Compound	Space group	Theory	Remark	ΔHf [eV atom⁻¹]	experimental value
Mg3AgAl3Ge2	P-62m	revTPSS	-	-0.17	-
Sr2SeH2	I4/mmm	PBEsol	-	-1.15	-
TlIn3H4S4	P1	SOGGA	doubtful: it includes the strain energy of another functional's geometry	-0.25	-
CaPd5Si	P4/mmm	PBEsol	-	-0.62	-
W2Ru2CN	Imm2	LDA	doubtful: it includes the strain energy of another functional's geometry	0.07	-
BiSbO4	I41/a	LDA	-	-1.32	-
BaCaLa2Au	P4/mmm	LAK	doubtful: it includes the strain energy of another functional's geometry	-0.26	-
Ta5WN6	P-6	PBEsol	-	-1.13	-
CsRb2InCl4	P2/m	SCAN+rVV10	-	-1.92	-
SrPb3S4	R-3m	SevenNet-0 (machine-learned potential)	-	-0.94	-
Ta4Co3	P6/mmm	HSE06	doubtful: it includes the strain energy of another functional's geometry	0.12	-
YNbO4	P2/c	SOGGA	doubtful: it includes the strain energy of another functional's geometry	-3.23	-
LiInTe2	P-3m1	HSE06	-	-0.64	-
paraelectric BaAl2O4	-	HSE06	-	-3.17	BaAl2O4 (P63): formation enthalpy = -2326 kJ/mol
Sr2CaNi3Si6	C2/m	r²SCAN+rVV10	-	-0.59	-
TlPbBr3	R3c	r²SCAN+rVV10	-	-1.16	-